Nb4ZnC3 (No. 194)
functional: DFT-r2SCAN
Nb 4d orbital occupancy per atom: 4.1
Nb 4d-band center vs. EF (occupied states): -3.44 eV
Zn 3d orbital occupancy per atom: 9.9
Zn 3d-band center vs. EF (occupied states): -6.62 eV
C 2p orbital occupancy per atom: 3.2
C 2p-band center vs. EF (occupied states): -4.36 eV

BaAc2H8 (No. 71)
functional: DFT-r2SCAN
Ba 5p orbital occupancy per atom: 6.0
centroid of the occupied Ba 5p PDOS (E_VBM = 0): -11.97 eV
Ac 6d orbital occupancy per atom: 1.9
centroid of the occupied Ac 6d PDOS (E_VBM = 0): -2.35 eV
Ac 5f orbital occupancy per atom: 0.4
centroid of the occupied Ac 5f PDOS (E_VBM = 0): -1.54 eV

Sc3C2F (No. 71)
functional: DFT-r2SCAN
Sc 3d orbital occupancy per atom: 1.7
Sc 3d-band center vs. EF (occupied states): -2.60 eV
C 2p orbital occupancy per atom: 3.5
C 2p-band center vs. EF (occupied states): -1.77 eV
F 2p orbital occupancy per atom: 5.6
F 2p-band center vs. EF (occupied states): -8.24 eV

V4ZnAl (No. 123)
functional: DFT-r2SCAN
V 3d orbital occupancy per atom: 4.0
V 3d-band center vs. EF (occupied states): -1.49 eV
Zn 3d orbital occupancy per atom: 9.9
Zn 3d-band center vs. EF (occupied states): -7.17 eV
Al 3p orbital occupancy per atom: 2.5
Al 3p-band center vs. EF (occupied states): -2.96 eV

C7H11ClN2O2S (No. 2)
functional: r²SCAN+rVV10
C 2p orbital occupancy per atom: 2.6
centroid of the occupied C 2p PDOS (E_VBM = 0): -5.49 eV
H 1s orbital occupancy per atom: 0.6
centroid of the occupied H 1s PDOS (E_VBM = 0): -5.39 eV
O 2p orbital occupancy per atom: 4.0
centroid of the occupied O 2p PDOS (E_VBM = 0): -4.90 eV

Ta3V8Ir (No. 160)
functional: DFT-r2SCAN
Ta 5d orbital occupancy per atom: 4.0
Ta 5d-band center vs. EF (occupied states): -1.98 eV
V 3d orbital occupancy per atom: 4.0
V 3d-band center vs. EF (occupied states): -1.66 eV
Ir 5d orbital occupancy per atom: 7.8
Ir 5d-band center vs. EF (occupied states): -3.43 eV

Ca2Pt2In3Ge (No. 8)
functional: DFT-r2SCAN
Ge 4s orbital occupancy per atom: 1.5
Ge 4s-band center vs. EF (occupied states): -8.71 eV
Ge 4p orbital occupancy per atom: 3.1
Ge 4p-band center vs. EF (occupied states): -3.27 eV

Y3CoGa3Ge2 (P-62m)
functional: DFT-r2SCAN
Ga 4p orbital occupancy per atom: 2.2
Ga 4p-band center vs. EF (occupied states): -3.62 eV
Ge 4s orbital occupancy per atom: 1.3
Ge 4s-band center vs. EF (occupied states): -9.06 eV
Ge 4p orbital occupancy per atom: 3.0
Ge 4p-band center vs. EF (occupied states): -2.97 eV

Fe5Ni4Cu (P-1)
functional: DFT-r2SCAN
Fe 3d orbital occupancy per atom: 6.7
Fe 3d-band center vs. EF (occupied states): -3.09 eV
Ni 3d orbital occupancy per atom: 8.8
Ni 3d-band center vs. EF (occupied states): -2.37 eV
Cu 3d orbital occupancy per atom: 9.7
Cu 3d-band center vs. EF (occupied states): -3.40 eV

CaMnAs2O7 (No. 14)
functional: r²SCAN+U
Mn 3d orbital occupancy per atom: 5.1
centroid of the occupied Mn 3d PDOS (E_VBM = 0): -2.27 eV
As 4s orbital occupancy per atom: 0.5
centroid of the occupied As 4s PDOS (E_VBM = 0): -9.90 eV
As 4p orbital occupancy per atom: 1.2
centroid of the occupied As 4p PDOS (E_VBM = 0): -6.03 eV

Y2CrNiSi2C (Cm)
functional: DFT-r2SCAN
Y 4d orbital occupancy per atom: 2.1
Cr 3d orbital occupancy per atom: 5.2
Cr 3d-band center vs. EF (occupied states): -2.36 eV
Ni 3d orbital occupancy per atom: 8.8
Ni 3d-band center vs. EF (occupied states): -2.70 eV
Si 3p orbital occupancy per atom: 3.1

SmCo2Ge2 (I4/mmm)
functional: DFT-r2SCAN
Sm 5d orbital occupancy per atom: 2.3
Sm 5d-band center vs. EF (occupied states): -2.71 eV
Co 3d orbital occupancy per atom: 7.9
Co 3d-band center vs. EF (occupied states): -1.92 eV
Ge 4s orbital occupancy per atom: 1.4
Ge 4s-band center vs. EF (occupied states): -9.30 eV

HfVO4 (C2/m)
functional: r²SCAN+U
Hf 5d orbital occupancy per atom: 1.7
centroid of the occupied Hf 5d PDOS (E_VBM = 0): -4.81 eV
V 3d orbital occupancy per atom: 2.9
centroid of the occupied V 3d PDOS (E_VBM = 0): -3.65 eV
O 2p orbital occupancy per atom: 4.9
centroid of the occupied O 2p PDOS (E_VBM = 0): -3.88 eV

YAgF4 (No. 65)
functional: DFT-r2SCAN
Ag 4d orbital occupancy per atom: 10
centroid of the occupied Ag 4d PDOS (E_VBM = 0): -0.83 eV
Y 4d orbital occupancy per atom: 0.9
centroid of the occupied Y 4d PDOS (E_VBM = 0): -5.04 eV
F 2p orbital occupancy per atom: 5.6
centroid of the occupied F 2p PDOS (E_VBM = 0): -4.37 eV

La2Co2In (No. 65)
functional: DFT-r2SCAN
In 5s orbital occupancy per atom: 1.3
In 5s-band center vs. EF (occupied states): -5.32 eV
In 5p orbital occupancy per atom: 2.1
In 5p-band center vs. EF (occupied states): -1.50 eV

Hf5Ge3N (No. 193)
functional: DFT-r2SCAN
Hf 5d orbital occupancy per atom: 3.0
Hf 5d-band center vs. EF (occupied states): -2.70 eV
Ge 4s orbital occupancy per atom: 1.3
Ge 4s-band center vs. EF (occupied states): -9.36 eV
Ge 4p orbital occupancy per atom: 3.0
Ge 4p-band center vs. EF (occupied states): -3.27 eV